the first saddle point along the Si–O bond-breaking path for Si(OH)$_3$-OSi(OH)$_2$F (SiO$_2$ cluster model) + HF + H$_3$O⁺ in water (3 further explicit waters, etchant at 1 mol/L, its parts already together, associative path; at this point: Si-F forms and 2 H transfers) was studied in B3LYP-D4/C-PCM, where its distance between the central Si and the leaving O equals 1.629 Å, its magnitude of the imaginary vibrational frequency equals 221 cm^-1, its d(Si–F) of the forming bond equals 2.190 Å and its angle between the incoming and leaving groups at the reaction center equals 83 degrees.

A C atom (bonded to H, 2 C and Ru; one of 9 alike) of intact adsorbed (benzene)(1,3-cyclohexadiene)ruthenium on surface of dried amorphous SiO$_2$, with exposed Si atoms under strain and 1.4 free OH per square nanometre (surface coverage 0.69 nm⁻²) was studied in HSE06 ΔSCF on r²SCAN+rVV10 geometries (remark: not checked against measurements; one small patch, and a learned potential made the glass; the surface is metastable, as it has a lower form), where its core-level C 1s binding-energy shift (relative to C bonded to H, 2 C and Ru in gaseous Ru(C6H6)(chd), a mean over 9 such atoms) equals 2.23 eV.

Within DD-RSH-CAM, a Li$_{\mathrm{Hf}}$ center in HZO (HfZrO$_4$) [P-1, No. 2] (ordered alloy) is found to have a shortest Li–O separation, defect charge +1 of 1.90 Å, an off-centre displacement of the Li atom at charge +1 of 0.77 Å, a shortest Li–O separation, defect charge 0 of 1.91 Å, an off-centre displacement of the Li atom at charge 0 of 0.58 Å, a shortest Li–O separation, defect charge -3 of 1.94 Å and an off-centre displacement of the Li atom at charge -3 of 0.24 Å.

Within optB88-vdW//rev-vdW-DF2, the reaction CoCp(CO)2* → Co(cyclo[CCHCHCHCH])(CO)2* + H* on Si-terminated CoSi2(111) precovered with 3.4 (Cp) per nm² (periodic surface cell of 1.49 square nanometres) (remark: the same calculation in rev-vdW-DF2 missed its lab check on clean surfaces' barriers; the barrier may be far too high, as the path may not begin at the reactant's lowest pose; the surface itself rearranges; the layer rearranges into a higher form than its reference, and a lower one may exist; the search may have missed a lower arrangement of the layer) is found to have an E$_a$ from the adsorbed reactant of 2.03 eV and an E$_{TS}$ relative to the gas-phase reactant of 1.19 eV.

Within ωB97M-V//ωB97X-D3(BJ), the gas-phase protolysis SiCl(CH3)3 + HI → SiClI(CH3)2 + CH4 (remark: this method missed its lab check on activation energies) is found to have a ΔH‡ (298 K, singlet path, vs. separated reactants) of 145.7 kJ mol⁻¹.

An O atom (bonded to 3 In and 1 Zn; 2.94 Å from the defect) at an O vacancy (charge +2; the missing O was bonded to 2 In, 1 Ga and 1 Zn; nearest metals In at 2.0 Å, Zn at 2.0 Å, In at 2.4 Å, Ga at 2.6 Å and Ga at 3.6 Å) in a-In–Ga–Zn–O with cation ratio In:Ga:Zn = 2:3:1 was studied in LAK on r²SCAN geometries (remark: such values missed their lab check; a learned potential made the glass), where its electric quadrupole coupling constant C_Q of the O-17 nucleus equals -3.79 MHz.

Within r²SCAN on r²SCAN+rVV10 geometries, intact adsorbed SiCl2 on (OH + H)/Si(100)-(2×1) (one pair per dimer, all OH on one side of the row) (surface coverage 0.85 nm⁻²) (remark: the surface is metastable, as it has a lower form; at best metastable, as a reacted form is lower) is found to have an adsorption-induced vacuum level shift ΔE$_{vac}$ (relative to the surface without adsorbate) of 0.59 eV.

Within PBEsol, the band of the C-C stretch of CH3 bonded to C (one mode per cell) at the reacting site after the step O-SiMe3* + ZnEt2 → O-ZnEt* + SiMe3Et (earlier: SiMe3(NMe2) binds at O-H and loses NMe2 as HNMe2) on hydroxylated α-Al$_2$O$_3$(0001) slab bearing 15.3 bridging OH per square nanometer of surface (slab model with a cell area of 1.4 nm²) (remark: such values missed their lab check in r2SCAN+rVV10; another conformer than in r2SCAN+rVV10; the product may have lower forms) is found to have an ω$_{harm}$ of 1011 cm^-1.